DFT results

- beta-indium(II) selenide, mobile electrons: r2SCAN with spin–orbit coupling Seebeck coefficient at 900 K (doping 1e+20 per cm³) -94 μV/K
- B2 LaMg [Pm3̄m]: DFT (r2SCAN) net magnetic moment 0.0 μB per atom
- AlS₇TiY₃ [P6₃]: r2SCAN shifted to the HSE06 gap refractive index at long wavelengths 3.04, electronic permittivity 9.62, refractive index at 589 nm 2.45, birefringence at long wavelengths 1.355, birefringence at 589 nm 1.227, onset of direct absorption at 1 per μm 1.13 eV
- Ti2IrPdAl2 [P-6m2], 193Ir Mössbauer spectrum: DFT (r2SCAN) quadrupole splitting (Ir) 3.61 mm/s, field gradient Vzz (Ir) 23.4 ×10²¹ V/m², field gradient's asymmetry (Ir) 0.00
- Ba3PdBi [P21/m]: r2SCAN+rVV10 nearest neighbours (Ba–Pd) 3.11 Å, nearest neighbours (Ba–Bi) 3.59 Å
- B₄Rh₈Zn₅ [Cmmm]: r2SCAN with spin–orbit coupling (remark: The undoped crystal's own electrons and holes change the coefficient by 10 μV/K or more up to 10²¹ per cm³ at 300 K, up to 10²¹ at 600 K and up to 10²¹ at 900 K, and the second set's often at heavier doping and lower temperature too. Those values hang on the overlap, and on giving electrons and holes the same relaxation time. r2SCAN can close a real gap) undoped Seebeck coefficient (a, 300 K) 0 μV/K, undoped Seebeck coefficient (a, 600 K) 0 μV/K, undoped Seebeck coefficient (a, 900 K) -2 μV/K, undoped Seebeck coefficient (b, 300 K) -1 μV/K, undoped Seebeck coefficient (b, 600 K) -2 μV/K, undoped Seebeck coefficient (b, 900 K) -7 μV/K
- CCaLa₂ [P3̄m1]: DFT (r2SCAN) net magnetic moment 0.0 μB per atom
- alpha-sodium vanadium trioxide [C2/c], at 300 K: DFT (r2SCAN) lattice thermal conductivity 2.0 W/(m K), isotopically pure lattice thermal conductivity 2.0 W/(m K), lattice thermal conductivity in 100 nm grains 1.9 W/(m K), lattice thermal diffusivity 0.90 mm²/s, heat capacity weighted anharmonic linewidth percent of frequency 5.3
- Ia3̄d Y₃Al₅O₁₂(110)/Pbca ZnSb(010) interface: r2SCAN+rVV10 work of separation 0.91 J/m², interface dipole -0.70 eV
- Cl₈Co₂Tl₃ [C2/m]: hybrid DFT (HSE06) sizes of the largest moments within atomic spheres (Co) 2.98 μB, sizes of the largest moments within atomic spheres (Cl) 0.19 μB
- silver jarosite (AgFe₃H₆O₁₄S₂), at 300 K: r2SCAN+U frequency below which heat is carried in 100 nm grains (50%) 93 cm-1, frequency below which heat is carried in 100 nm grains (90%) 375 cm-1
- GaIr₂Mg [P4/mmm]: DFT (r2SCAN) quadrupole coupling size (Ir) 22.9 MHz, highest NQR line (Ir) 11.4 MHz
- ClNa₃O₄W [P4/nmm], at 300 K: DFT (r2SCAN) frequency below which heat is carried in 100 nm grains (90%) 319 cm-1
- TaNbV2O6 [R3]: r2SCAN+U rms displacement along one axis at 0 K (Ta) 0.027 Å, rms displacement along one axis at 0 K (Nb) 0.033 Å, rms displacement along one axis at 0 K (V) 0.039 Å, rms displacement along one axis at 0 K (O) 0.054 Å
- MnRuY [Imma]: r2SCAN with spin–orbit coupling orbital moments (spins along a, Mn) 0.011 μB, orbital moments (spins along c, Mn) 0.006 μB
- BaCoGe [P4/nmm]: r2SCAN with spin–orbit coupling magnetic anisotropy constant 0.23 MJ/m³, magnetic anisotropy energy 0.12 meV per magnetic atom
- IrMnNi₄ [Cmmm]: DFT (r2SCAN) quadrupole coupling size (Ir) 146 MHz, highest NQR line (Ir) 75.6 MHz
- Fe₂IrNi [I4/mmm]: r2SCAN with spin–orbit coupling magnetic anisotropy constant -1.05 MJ/m³, magnetic anisotropy energy -0.16 meV per magnetic atom
- Nb2Sb2S7 [Imm2]: r2SCAN+rVV10 shifted to the HSE06 gap direct absorption at 589 nm 16 per μm
- Rb2(O2)2Cl [P42/mnm]: hybrid DFT (HSE06) sizes of the largest moments within atomic spheres (O) 0.52 μB
- Ba₁₂Ca₃O₃₆Ru₈Sr [P3̄m1]: DFT (r2SCAN) Curie Weiss temperature -354 K
- antiperovskite GeOSr₃ [Pnma], positive charge carriers (holes): HSE06 with spin–orbit coupling Seebeck coefficient at 300 K (doping 1e+21 per cm³) 28 μV/K
- BaSnZn [P6₃/mmc], mobile electrons: r2SCAN with spin–orbit coupling (remark: The undoped crystal's own electrons and holes change the coefficient by 10 μV/K or more up to 10²¹ per cm³ at 300 K, up to 10²¹ at 600 K and up to 10²¹ at 900 K, and the second set's often at heavier doping and lower temperature too. Those values hang on the overlap, and on giving electrons and holes the same relaxation time. r2SCAN can close a real gap) Seebeck coefficient at 300 K (doping 1e+18 per cm³) -6 μV/K, Seebeck coefficient at 300 K (doping 1e+19 per cm³) -6 μV/K
- FePd₆Te [P4/mmm]: r2SCAN with spin–orbit coupling magnetic anisotropy constant 0.10 MJ/m³, magnetic anisotropy energy 0.079 meV per magnetic atom, magnetic anisotropy field 0.60 T, magnetic hardness parameter 0.84, bound on the energy product 36 kJ/m³